First-principles data

r2SCAN+rVV10 predicts that a neutral Cs monovacancy in LaCsSTe (space group No. 160) (supercell size: 28 atoms) (remark: doubtful: the moment doesn't fit the electron count, so bands are partly filled on this k-mesh) has a total magnetic moment per cell of 0.554 μ_B and a largest local spin magnetic moment μ_spin of 0.073 μ_B.